Calculated properties

Q: What does SevenNet-l3i5 (machine-learned potential) give for a neutral Al vacancy (8-fold site) in Co2AgAl3 [P4/mmm] (24-atom cell, from the pure elements)?
A: The formation energy is 3.2 eV.